Calculated properties

crystal; method; remark; thermodynamic threshold (T = 0 K) [eV]
gas-phase dissociative electron attachment e⁻ + FeCpMe(CO) → FeCp(CO) + CH3⁻; r2SCAN-D4//ωB97X-D3(BJ); not checked against measurements; 2.00